Computed values

## clean (100)-oriented tungsten surface, one impact of a neutral 8 eV He atom, normal incidence, impact parameters 1.87 Å to top-layer W and 0.60 Å to W at depth 1.5 Å, slab at 0 K, depth measured from the topmost host atom, positive inward
r2SCAN molecular dynamics results
remark: one trajectory, not a mean
substrate kinetic energy Ek at 98.8 fs: 0.22 eV